## ZrTiN2 in P4/mmm, #123
DFT (r2SCAN) results
wavelength at the reflectance minimum: 420 nm
reflectivity at the dip: 10 %

## ScTi2Co2 in P4/mbm, #127
DFT (r2SCAN) results
wavelength at the reflectance minimum: 650 nm
reflectivity at the dip: 52 %

## Rb3Ag2HgCl9 in P-3m1, #164
r²SCAN+rVV10 results
wavelength at the reflectance minimum: 590 nm
reflectivity at the dip: 1 %

## LaPt3As in P4/nmm
DFT (r2SCAN) results
wavelength at the reflectance minimum: 550 nm
reflectivity at the dip: 47 %

## CaCrNiP2 in I-4m2, #119
DFT (r2SCAN) results
wavelength at the reflectance minimum: 400 nm
reflectivity at the dip: 33 %

## Nd4MgRu in F-43m
DFT (r2SCAN) results
wavelength at the reflectance minimum: 620 nm
reflectivity at the dip: 56 %

## YZr8 in I4/mmm
DFT (r2SCAN) results
wavelength at the reflectance minimum: 460 nm
reflectivity at the dip: 52 %

## CaPd2PtB in P4mm, #99
DFT (r2SCAN) results
wavelength at the reflectance minimum: 650 nm
reflectivity at the dip: 52 %

## Ni2CuZn3 in P4/mmm
DFT (r2SCAN) results
wavelength at the reflectance minimum: 400 nm
reflectivity at the dip: 38 %

## Sr2CaPt7Al2 in R-3m, #166
DFT (r2SCAN) results
wavelength at the reflectance minimum: 610 nm
reflectivity at the dip: 57 %

## Y2MgZn4Ga3 in P-4m2
DFT (r2SCAN) results
wavelength at the reflectance minimum: 440 nm
reflectivity at the dip: 53 %

## Ca2MgCu3Sn4 in P-4m2, #115
DFT (r2SCAN) results
wavelength at the reflectance minimum: 480 nm
reflectivity at the dip: 46 %

## Sr2Pd3InAs4 in P-4m2, #115
DFT (r2SCAN) results
wavelength at the reflectance minimum: 490 nm
reflectivity at the dip: 33 %

## C15 LaNi2 in Fd-3m
DFT (r2SCAN) results
wavelength at the reflectance minimum: 690 nm
reflectivity at the dip: 51 %

## Nb3AsTe3 in P63/m
DFT (r2SCAN) results
wavelength at the reflectance minimum: 450 nm
reflectivity at the dip: 35 %

## LiAcMgPt2 in I-4m2, #119
DFT (r2SCAN) results
wavelength at the reflectance minimum: 430 nm
reflectivity at the dip: 42 %

## Mg2Ir in I4/mmm
DFT (r2SCAN) results
wavelength at the reflectance minimum: 410 nm
reflectivity at the dip: 39 %

## TaRhIrCu in F-43m, #216
DFT (r2SCAN) results
wavelength at the reflectance minimum: 520 nm
reflectivity at the dip: 47 %

## Y2ScHf3N6 in C2/m, #12
DFT (r2SCAN) results
wavelength at the reflectance minimum: 470 nm
reflectivity at the dip: 1 %

## Ti4C3Sb in P63/mmc
DFT (r2SCAN) results
wavelength at the reflectance minimum: 470 nm
reflectivity at the dip: 43 %

## V4Mo in R-3m
DFT (r2SCAN) results
wavelength at the reflectance minimum: 440 nm
reflectivity at the dip: 53 %

## Fe6CoGe in R-3m, #166
DFT (r2SCAN) results
wavelength at the reflectance minimum: 400 nm
reflectivity at the dip: 46 %

## CeNiSnH in Pnma, #62
DFT (r2SCAN) results
wavelength at the reflectance minimum: 420 nm
reflectivity at the dip: 41 %

## NaCl-type ytterbium telluride
r²SCAN+rVV10 results
wavelength at the reflectance minimum: 610 nm
reflectivity at the dip: 19 %